DFT (r2SCAN) gives an O atom (bonded to 2 In and 1 Ga; 2.73 Å from the defect) at an O vacancy holding one H (charge -1; as H on metal; the missing O was bonded to 3 In and 1 Zn; nearest metals In at 2.1 Å, In at 2.1 Å, In at 2.4 Å, Zn at 2.4 Å and Zn at 3.0 Å) in glassy InGaZnO4 (remark: not checked against measurements; a learned potential made the glass; it may ionize in a larger cell; metals trap two of the electrons, and in HSE06 such forms are almost never as stable as charge +1; without the cell's charged background, about 0.2 eV higher per unit of positive charge; with the core hole its sign may differ) a ΔEB(O 1s, initial state) with respect to the pristine-film O average of -0.39 eV and an initial-state ΔBE(O 1s) vs. the same atom without the defect of -0.21 eV. DFT (r2SCAN) gives an O atom (bonded to 1 In, 1 Ga and 1 Zn; 2.72 Å from the defect) at an O vacancy with one H 2.1 Å away (charge -1; as H on metal; the missing O was bonded to 3 In; the metals nearest to the vacant site are In at 1.8 Å, In at 2.1 Å, In at 2.5 Å, In at 3.7 Å and In at 3.7 Å) in amorphous In-Ga-Zn oxide (In:Ga:Zn = 3:1:2) (remark: not checked against measurements; a learned potential made the glass; the structure isn't a minimum in HSE06; it may ionize in a larger cell; metals trap two of the electrons, and in HSE06 such forms are almost never as stable as charge +1; without the cell's charged background, about 0.2 eV higher per unit of positive charge; with the core hole its sign may differ) a ΔEB(O 1s, initial state) with respect to the pristine-film O average of -0.36 eV and an initial-state ΔBE(O 1s) vs. the same atom without the defect of -0.28 eV. DFT (r2SCAN) gives an O atom (bonded to 2 Ga and 1 Zn; 3.06 Å from the defect) at an O vacancy with one H 2.2 Å away (charge -1; as H on metal; the missing O was bonded to 1 Ga and 3 Zn; the metals nearest to the vacant site are Ga at 1.5 Å, Zn at 1.7 Å, Zn at 1.8 Å, Zn at 2.0 Å and Ga at 3.3 Å) in a-GaZnO (Ga:Zn = 1:1) (remark: not checked against measurements; a learned potential made the glass; metals trap two of the electrons; without the cell's charged background, about 0.2 eV higher per unit of positive charge; with the core hole its sign may differ) a ΔEB(O 1s, initial state) with respect to the pristine-film O average of -0.12 eV and an initial-state ΔBE(O 1s) vs. the same atom without the defect of -0.27 eV. DFT (r2SCAN) gives an O atom (bonded to 4 In; 3.45 Å from the defect) at interstitial H (charge -1; as a hydroxyl; nearest metals In at 2.6 Å, In at 2.7 Å, In at 2.7 Å, In at 2.7 Å and In at 2.9 Å) in glassy In2O3 (remark: not checked against measurements; a learned potential made the glass; it may ionize in a larger cell; metals trap two of the electrons, and in HSE06 such forms are almost never as stable as charge +1; without the cell's charged background, about 0.2 eV higher per unit of positive charge; with the core hole its sign may differ) a ΔEB(O 1s, initial state) with respect to the pristine-film O average of 0.11 eV and an initial-state ΔBE(O 1s) vs. the same atom without the defect of 0.02 eV. DFT (r2SCAN) gives an O atom (bonded to 3 In; 3.43 Å from the defect) at interstitial H (charge -1; as a hydroxyl; nearest metals In at 2.4 Å, In at 2.7 Å, In at 2.7 Å, In at 3.0 Å and Ga at 3.2 Å) in amorphous InGaZnO_x (In/Ga/Zn molar ratio 3/1/1) (remark: not checked against measurements; a learned potential made the glass; the structure isn't a minimum in HSE06; it may ionize in a larger cell; metals trap two of the electrons, and in HSE06 such forms are almost never as stable as charge +1; without the cell's charged background, about 0.2 eV higher per unit of positive charge; with the core hole its sign may differ) a ΔEB(O 1s, initial state) with respect to the pristine-film O average of 0.12 eV and an initial-state ΔBE(O 1s) vs. the same atom without the defect of 0.05 eV. DFT (r2SCAN) gives an O atom (bonded to 3 In and 1 Zn; 3.31 Å from the defect) at an O vacancy with one H 3.7 Å away (charge -1; as H on metal; the missing O was bonded to 1 In and 2 Zn; the metals nearest to the vacant site are Zn at 1.7 Å, In at 1.8 Å, Zn at 1.8 Å, Zn at 3.0 Å and In at 3.4 Å) in a-InZnO (In:Zn = 2:1) (remark: not checked against measurements; a learned potential made the glass; it may ionize in a larger cell; metals trap two of the electrons, and in HSE06 such forms are almost never as stable as charge +1; without the cell's charged background, about 0.2 eV higher per unit of positive charge; with the core hole its sign may differ) a ΔEB(O 1s, initial state) with respect to the pristine-film O average of -0.18 eV and an initial-state ΔBE(O 1s) vs. the same atom without the defect of -0.06 eV. DFT (r2SCAN) predicts that an O atom (bonded to 4 In; 2.80 Å from the defect) at an O vacancy (charge +2; the missing O was bonded to 3 In and 1 Ga; nearest metals In at 2.0 Å, In at 2.0 Å, Ga at 2.2 Å, In at 2.6 Å and Ga at 3.7 Å) in amorphous In-Ga oxide (In:Ga = 3:1) (remark: not checked against measurements; a learned potential made the glass; without the cell's charged background, about 0.2 eV higher per unit of positive charge; with the core hole its sign may differ) has a ΔEB(O 1s, initial state) with respect to the pristine-film O average of -0.07 eV and an initial-state ΔBE(O 1s) vs. the same atom without the defect of 0.32 eV. DFT (r2SCAN) predicts that an O atom (bonded to 3 Ga; 3.37 Å from the defect) at an O vacancy with one H 2.1 Å away (charge -1; as H on metal; the missing O was bonded to 3 Ga; the metals nearest to the vacant site are Ga at 1.4 Å, Ga at 1.6 Å, Ga at 2.2 Å, Ga at 3.2 Å and Ga at 3.6 Å) in amorphous Ga2O3 (remark: not checked against measurements; a learned potential made the glass; metals trap two of the electrons; without the cell's charged background, about 0.2 eV higher per unit of positive charge; with the core hole its sign may differ) has a ΔEB(O 1s, initial state) with respect to the pristine-film O average of -0.13 eV and an initial-state ΔBE(O 1s) vs. the same atom without the defect of -0.04 eV. DFT (r2SCAN) gives an O atom (bonded to 2 Ga and 2 Zn; 2.45 Å from the defect) at an O vacancy (charge +2; the missing O was bonded to 4 Ga; nearest metals Ga at 2.0 Å, Ga at 2.1 Å, Ga at 2.3 Å, Ga at 2.4 Å and Ga at 3.6 Å) in a-GaZnO (Ga:Zn = 5:1) (remark: not checked against measurements; a learned potential made the glass; without the cell's charged background, about 0.2 eV higher per unit of positive charge; with the core hole its sign may differ) a ΔEB(O 1s, initial state) with respect to the pristine-film O average of 0.60 eV and an initial-state ΔBE(O 1s) vs. the same atom without the defect of 0.51 eV. DFT (r2SCAN) gives an O atom (bonded to 3 Ga; 3.17 Å from the defect) at interstitial H (charge +1; as a hydroxyl; nearest metals Ga at 2.6 Å, Ga at 2.6 Å, In at 2.7 Å, Zn at 2.8 Å and Ga at 2.8 Å) in amorphous InGaZnO_x (In/Ga/Zn molar ratio 2/3/1) (remark: not checked against measurements; a learned potential made the glass; includes a lasting rearrangement of the glass; without the cell's charged background, about 0.2 eV higher per unit of positive charge; with the core hole its sign may differ) a ΔEB(O 1s, initial state) with respect to the pristine-film O average of 0.38 eV and an initial-state ΔBE(O 1s) vs. the same atom without the defect of -0.17 eV. DFT (r2SCAN) gives an O atom (neighbours Zn at 2.02 Å (which has 4 O), In at 2.09 Å (6 O), In at 2.21 Å (6 O), In at 2.29 Å (6 O)) in a-InZnO (In:Zn = 5:1) (melt-quench model no. 6, without defects) (remark: not checked against measurements; a learned potential made the glass) a ΔEB(O 1s, initial state) with respect to the pristine-film O average of -0.47 eV. DFT (r2SCAN) gives an O atom (bonded to 2 In and 2 Zn; 2.60 Å from the defect) at an O vacancy (charge +2; the missing O was bonded to 3 In and 1 Zn; nearest metals Zn at 1.8 Å, In at 2.5 Å, In at 2.7 Å, In at 2.7 Å and Zn at 3.0 Å) in a-InZnO (In:Zn = 1:1) (remark: not checked against measurements; a learned potential made the glass; includes a lasting rearrangement of the glass; without the cell's charged background, about 0.2 eV higher per unit of positive charge; with the core hole its sign may differ) a ΔEB(O 1s, initial state) with respect to the pristine-film O average of 0.03 eV and an initial-state ΔBE(O 1s) vs. the same atom without the defect of 0.35 eV. DFT (r2SCAN) gives an O atom (of a hydroxyl; neighbours In at 2.13 Å (which has 5 O), In at 2.16 Å (6 O); H at 0.986 Å; 0.99 Å from the defect) at interstitial H (charge -1; as a hydroxyl; nearest metals In at 2.4 Å, In at 2.5 Å, In at 2.7 Å, In at 2.9 Å and Ga at 3.2 Å) in amorphous In-Ga-Zn oxide (In:Ga:Zn = 10:1:1) (remark: not checked against measurements; a learned potential made the glass; it may ionize in a larger cell; metals trap two of the electrons, and in HSE06 such forms are almost never as stable as charge +1; includes a lasting rearrangement of the glass; without the cell's charged background, about 0.2 eV higher per unit of positive charge; with the core hole its sign may differ) a ΔEB(O 1s, initial state) with respect to the pristine-film O average of 0.31 eV and an initial-state ΔBE(O 1s) vs. the same atom without the defect of 0.32 eV. DFT (r2SCAN) gives an O atom (bonded to 3 Ga; 3.26 Å from the defect) at an O vacancy (charge +2; the missing O was bonded to 1 In, 1 Ga and 1 Zn; nearest metals Zn at 2.2 Å, In at 2.4 Å, Ga at 2.7 Å, Ga at 3.2 Å and Ga at 3.8 Å) in amorphous InGaZnO_x (In/Ga/Zn molar ratio 1/4/1) (remark: not checked against measurements; a learned potential made the glass; without the cell's charged background, about 0.2 eV higher per unit of positive charge; with the core hole its sign may differ) a ΔEB(O 1s, initial state) with respect to the pristine-film O average of -0.29 eV and an initial-state ΔBE(O 1s) vs. the same atom without the defect of 0.00 eV. DFT (r2SCAN) gives an O atom (bonded to 2 In and 1 Ga; 3.88 Å from the defect) at an O vacancy holding two H (charge +2; as one H on metal and a hydroxyl; the missing O was bonded to 1 In and 2 Ga; nearest metals Ga at 1.8 Å, Ga at 2.0 Å, In at 2.6 Å, In at 3.3 Å and In at 3.3 Å) in a-InGaO (In:Ga = 2:1) (remark: not checked against measurements; a learned potential made the glass; includes a lasting rearrangement of the glass; without the cell's charged background, about 0.2 eV higher per unit of positive charge; with the core hole its sign may differ) a ΔEB(O 1s, initial state) with respect to the pristine-film O average of 0.34 eV and an initial-state ΔBE(O 1s) vs. the same atom without the defect of 0.02 eV. DFT (r2SCAN) gives an O atom (bonded to 2 Ga and 1 Zn; 3.50 Å from the defect) at interstitial H (charge +1; as a hydroxyl; nearest metals Ga at 2.4 Å, Zn at 2.6 Å, In at 3.0 Å, Ga at 3.1 Å and Zn at 3.3 Å) in amorphous In-Ga-Zn oxide (In:Ga:Zn = 1:3:2) (remark: not checked against measurements; a learned potential made the glass; without the cell's charged background, about 0.2 eV higher per unit of positive charge; with the core hole its sign may differ) a ΔEB(O 1s, initial state) with respect to the pristine-film O average of 0.24 eV and an initial-state ΔBE(O 1s) vs. the same atom without the defect of 0.17 eV.